DFT results

With DFT (r2SCAN), we obtain for AuSi [C2/m, no. 12] an unscreened free-carrier plasma energy ħω_p of 2.22 eV, a lowest bare plasma energy over all polarisations of 1.46 eV, a lowest plasmon energy ħω_pl of 16.46 eV, a threshold photon energy ħω_ib for interband absorption of 0.55 eV, a solar absorptivity of the opaque material of 51 % and a luminous transmittance of a 10 nm thick film of 17 %.